LDA on r2SCAN geometries run on beryllia in P63mc, #186, (0001) I1 intrinsic stacking fault, in-plane biaxial strain of +2% (positive = tensile) finished: potential energy offset for electrons across the fault, cation-face side minus anion-face side = -0.169 eV
PBEsol on r2SCAN geometries run on gallium(III) arsenide in F-43m, #216, four-layer ABAB-stacked (hexagonal) inclusion on (111), upper and lower faces combined finished: potential energy offset for electrons across the fault, cation-face side minus anion-face side = -0.005 eV
LDA on r2SCAN geometries run on silicon carbide in P63mc, #186, single Shockley fault with Zhdanov notation (4,2) on (0001), 6H polytype, stacking in Zhdanov notation, counted towards the silicon face finished: potential energy offset for electrons across the fault, cation-face side minus anion-face side = 0.000 eV
HSE06 on r2SCAN geometries run on cadmium selenide in F-43m, #216, four-layer ABAB-stacked (hexagonal) inclusion on (111), upper and lower faces combined finished: potential energy offset for electrons across the fault, cation-face side minus anion-face side = 0.111 eV
LDA on r2SCAN geometries run on gallium(III) nitride in P63mc, #186, (0001) ESF finished: potential energy offset for electrons across the fault, cation-face side minus anion-face side = -0.265 eV
LDA on r2SCAN geometries run on cadmium telluride in F-43m, #216, (111) CTB, rotation twin, +2% biaxial in-plane strain (tension positive) finished: potential energy offset for electrons across the fault, cation-face side minus anion-face side = 0.010 eV
PBEsol on r2SCAN geometries run on zinc(II) oxide in P63mc, #186, I2 stacking fault on (0001), normal strain of −3% across the plane (negative = compressive), σ⊥ held at the resulting value and its work included finished: potential energy offset for electrons across the fault, cation-face side minus anion-face side = -0.205 eV
HSE06 on r2SCAN geometries run on aluminium phosphide in F-43m, #216, four-layer ABAB-stacked (hexagonal) inclusion on (111), upper and lower faces combined finished: potential energy offset for electrons across the fault, cation-face side minus anion-face side = 0.143 eV